Mn2Ga3 [No. 83], ↑↓↑↓ spin stacking of (001) planes by PBEsol -> density of states within about 0.4 eV of the Fermi energy 0.549 states/eV per atom, highest spin moment of any atom 2.529 μB, ΔE vs. FM start -3.77 meV per Mn atom